{"compound": "PdCuS₂", "space_group": "No. 53", "system": "(111) surface", "method": "r²SCAN", "WF [eV]": 5.45}
{"compound": "Ru₆NiTa₅", "space_group": "No. 71", "system": "(123) surface, non-spin-polarized", "method": "r²SCAN", "WF [eV]": 4.71}
{"compound": "CuMg3O4", "space_group": "I4/mmm", "system": "(100) surface", "method": "r²SCAN", "WF [eV]": 3.80}
{"compound": "Ga₅Mn₂Ti", "space_group": "No. 139", "system": "(116) surface", "method": "r²SCAN", "WF [eV]": 4.32}
{"compound": "Ni₃Ca₄C₅", "space_group": "No. 12", "system": "(201) surface, non-spin-polarized", "method": "r²SCAN", "WF [eV]": 3.22}
{"compound": "Mn3N", "space_group": "P6322", "system": "(10-10) surface", "method": "r²SCAN", "WF [eV]": 3.40}
{"compound": "Bi₂Fe", "space_group": "No. 140", "system": "(100) surface", "method": "r²SCAN", "WF [eV]": 4.25}
{"compound": "NiTa₃B₃", "space_group": "No. 63", "system": "(130) surface, non-spin-polarized", "method": "r²SCAN", "WF [eV]": 4.53}